DFT results

C$_{10}$H$_{10}$N$_2$O$_4$ [P2$_1$/c, #14] / r2SCAN+rVV10 / atomic volume: 10 Å3/atom
SrYIn [I4/mmm, #139] / r2SCAN meta-GGA / interband imaginary permittivity ε″ at 3 eV: 7.5 / interband imaginary permittivity ε″ at 5 eV: 3.7
CdMnI$_4$ [C2/m, #12] / r2SCAN+U+rVV10 / electron effective mass in a direction tilted 4 degrees from the c axis: 0.37 mₑ / effective electron mass in the b direction: 0.54 mₑ / m$_e$* (4° from a*): 2.4 mₑ
Ca$_2$AgCoN$_2$ [Pmmm, #47] / r2SCAN shifted to the HSE06 gap / index of refraction along a at a wavelength of 589 nm: 4.04 / refractive index along the b axis at 589 nm: 3.52 / n$_c$(589 nm): 2.81
K$_2$PdF$_4$ [C2/m, #12] / r2SCAN meta-GGA / hull distance: 0.0 meV atom⁻¹ / atomisation energy per atom: 3.72 eV atom⁻¹ / mass density: 3.61 g cm⁻³
Fe$_6$Ge$_2$N [P4/mmm, #123] / r2SCAN meta-GGA / optical reflectivity R at 450 nm: 54 % / optical reflectivity R at 550 nm: 54 % / optical reflectivity R at 633 nm: 58 % / optical reflectivity R at 650 nm: 58 %
Na$_2$S$_3$ [C2/c, #15] / r2SCAN meta-GGA / average Bader volume of Na: 9.7 Å³ / average Bader volume of S: 29.7 Å³
Ca$_2$LaRhPt$_2$Pb$_3$ [Amm2, #38] / r2SCAN meta-GGA / Pt 5d orbital occupancy per atom: 9.2 / Pt 5d-band center vs. E$_F$ (occupied states): -3.03 eV / Pb 6s orbital occupancy per atom: 1.6 / Pb 6s-band center vs. E$_F$ (occupied states): -8.88 eV / Pb 6p orbital occupancy per atom: 2.9 / Pb 6p-band center vs. E$_F$ (occupied states): -2.59 eV
Zr$_2$Rh$_3$Si [R$\bar{3}$m, #166] / r2SCAN meta-GGA / average Bader volume of Zr: 13.8 Å³ / average Bader volume of Rh: 18.2 Å³ / average Bader volume of Si: 13.0 Å³
CaPt$_2$GaGe [P4/nmm, #129] / r2SCAN meta-GGA / Pt 5d orbital occupancy per atom: 9.1 / Pt 5d-band center vs. E$_F$ (occupied states): -3.88 eV / Ga 4s orbital occupancy per atom: 1.2 / Ga 4s-band center vs. E$_F$ (occupied states): -6.81 eV / Ga 4p orbital occupancy per atom: 2.3 / Ga 4p-band center vs. E$_F$ (occupied states): -3.65 eV
Y$_3$VPt$_{12}$ [P4/mmm, #123] / r2SCAN meta-GGA / shear modulus μ: 81.4 GPa / Young's modulus: 215 GPa / Poisson ratio: 0.32 / mass density: 16.6 g cm⁻³ / B: 198 GPa / universal elastic anisotropy (A$_U$): 0.27
AgAsP2Se6 [R-3] / r2SCAN+rVV10 / nearest-neighbour bond length d(P–Se): 2.20 Å / nearest-neighbour bond length d(As–Se): 2.72 Å / nearest-neighbour bond length d(Ag–Se): 2.84 Å
Ti$_6$AgBi$_2$ [P$\bar{6}$2m, #189] / r2SCAN meta-GGA / ρλ along the worst axis: 95.6 ×10⁻¹⁶ Ω m²
Cs$_2$BaOs$_3$O$_{12}$ [R$\bar{3}$m, #166] / r2SCAN meta-GGA / formation energy from the elements: -1.5 eV atom⁻¹
Y$_3$Pd$_2$Si$_4$ [C2/m, #12] / r2SCAN meta-GGA / shear modulus μ: 53.9 GPa / Young's modulus: 139 GPa / Poisson ratio: 0.29 / mass density: 5.55 g cm⁻³ / B: 103 GPa / universal elastic anisotropy (A$_U$): 0.33
La$_2$Ni$_4$ZnSn$_3$ [P$\bar{4}$m2, #115] / r2SCAN meta-GGA / mean net atomic charge of La from Bader analysis: 1.53 e / mean net atomic charge of Ni from Bader analysis: -0.58 e / mean net atomic charge of Zn from Bader analysis: -0.02 e / mean net atomic charge of Sn from Bader analysis: -0.24 e
Sc$_6$MgTe$_2$ [P$\bar{6}$2m, #189] / r2SCAN meta-GGA / magnetic polarization J: 0.085 T / spin polarisation P(E$_F$): 12 %
MgMn$_2$(PO$_4$)$_2$F$_2$ [P1, #1] / r2SCAN+U / conduction-band effective mass: 6.00 mₑ
SrRuSb$_2$ [P4/nmm, #129] / r2SCAN+rVV10 / electric field gradient V$_{zz}$ at Sr: -3.71 ×10²¹ V/m² / Sr quadrupolar asymmetry parameter η$_Q$: 0.00 / absolute value of eQV_zz/h at the strontium nucleus: 27.4 MHz / max. NQR freq. (Sr): 4.56 MHz / electric field gradient V$_{zz}$ at Ru: 2.75 ×10²¹ V/m² / Ru quadrupolar asymmetry parameter η$_Q$: 0.00
CoVBr$_6$ [C2/m, #12] / r2SCAN+U+rVV10 / electric field gradient V$_{zz}$ at Co: 8.74 ×10²¹ V/m² / Co quadrupolar asymmetry parameter η$_Q$: 0.44 / absolute value of eQV_zz/h at the cobalt nucleus: 88.8 MHz / max. NQR freq. (Co): 18.7 MHz / electric field gradient V$_{zz}$ at V: -8.08 ×10²¹ V/m² / V quadrupolar asymmetry parameter η$_Q$: 0.68
Ba$_2$CoRuO$_6$ [C2/m, #12] / r2SCAN+U / energy offset ΔE to the next same-spin valence band: 0.10 eV
LiAg$_3$HfTe$_4$ [P$\bar{4}$3m, #215] / r2SCAN+rVV10 shifted to the HSE06 gap / linear absorption coefficient (direct transitions, 589 nm): 0.00 per μm / ideal PCE at 0.5 μm absorber thickness (direct transitions only): 6.8 %
Be2Sn2AsP3 [C2] / r2SCAN meta-GGA / formation energy from the elements: -0.3 eV atom⁻¹
BaZrIr [P4/nmm, #129] / r2SCAN meta-GGA / Ba 5p orbital occupancy per atom: 6.0 / Ba 5p-band center vs. E$_F$ (occupied states): -14.12 eV / Zr 4d orbital occupancy per atom: 3.1 / Zr 4d-band center vs. E$_F$ (occupied states): -2.41 eV / Ir 5d orbital occupancy per atom: 8.2 / Ir 5d-band center vs. E$_F$ (occupied states): -2.78 eV